## ordered Ba<sub>0.5</sub>Sr<sub>0.5</sub>SO<sub>4</sub> (P-3m1), chlorine at the oxygen position (1-fold site), 1 in 24
DFT (r2SCAN) results
total spin moment per cell: 1 Bohr magnetons
maximum spin magnetic moment on a single atom: 0.249 Bohr magnetons

## ScInS<sub>3</sub> (Cmc2<sub>1</sub>)
HSE06+D3 results
calculated minimum direct band gap: 2.914 eV

## InPd<sub>4</sub>Sb<sub>3</sub> (1 0 0) (Imm2), 8.1 Å film
rMS-RPBEl results
calculated band gap: 0.0 eV

## copper germanium sulfide (Imm2), gold at the germanium position, 1 in 5
r²SCAN+rVV10 results
N(E) within ~0.4 eV of E<sub>F</sub>: 0.316 states/eV per atom

## Zr2PdAu3 (P4mm)
r²SCAN+rVV10 results
N(E) within ~0.4 eV of E<sub>F</sub>: 0.374 states/eV per atom

## CdHg<sub>2</sub>Se<sub>2</sub>Te (1 0 0) (Cmc2<sub>1</sub>), 13.2 Å film
r²SCAN+D3(BJ)-ATM results
calculated band gap: 1.0 eV

## WSnS<sub>2</sub>Te<sub>2</sub> (P1), selenium at the sulfur position (site 1 of 4), 1 in 8
HISS results
N(E) within ~0.4 eV of E<sub>F</sub>: 0.172 states/eV per atom

## ordered Hf<sub>0.5</sub>Ti<sub>2.5</sub>NbN<sub>4</sub> (I4/mmm), vanadium at the titanium position (site 1 of 2), 1 in 10
hybrid DFT (HSE06) results
remark: doubtful: the cell isn't fully relaxed
energy of substitution: 0.7 eV